With hybrid DFT (HSE06), we obtain for tetragonal ZrTi4Co (space group P4/mmm) a DOS near E_F (about ±0.2 eV) of 0.730 states/eV per atom, a spin polarisation in the vicinity of the Fermi level of -3.76 % and a largest atomic spin magnetic moment of 1.623 μB.